interstitial H near the interface of amorphous Al2O3 on amorphous InGa3Zn2O8, 0.6 Å into the amorphous InGa3Zn2O8 from interface 1, bonded to 1 O at charge +1, bonded to 1 Zn at charge -1; TASK (remark: one site in one model; a metastable level in HSE06; the glass itself may hold the carrier; the same calculation in HSE06 missed its lab check); Fermi level above the amorphous InGa3Zn2O8 VBM at which charge states 0 and -1 have equal formation energy: 0.66 eV
near-interfacial V_O defect with one N atom added, a-HfO2 on a-InGa3Zn2O8, 2.0 Å into the amorphous HfO2 from interface 1; HSE06 (remark: one site in one model; a metastable level; includes a wider rearrangement of the stack; this method missed its lab check); Fermi level above the amorphous InGa3Zn2O8 VBM at which charge states +2 and +1 have equal formation energy: 2.17 eV